DFT results

compound & symmetry & functional & result \\
\hline
tetragonal Mn4NbTi5 & P4/mmm, no. 123 & r²SCAN & mean ε2 of the transitions between bands from 800 to 2500 nm 39.8; mean absorption of a small sphere in water from 700 to 1350 nm 5.2 μm² per μm³; mean absorption of a small sphere in water from 400 to 700 nm 11.0 μm² per μm³ \\
GaAlAsP & R3m & HSE06 & formation energy -0.56 eV per atom \\
Mn2Ge3O8 & P4332 & r2SCAN+U & density 5.13 g/cm³; energy above competing phases 18 meV/atom \\
rhombohedral Ho2SiI2 & R-3m, no. 166 & HSE06 & formation energy -1.30 eV per atom \\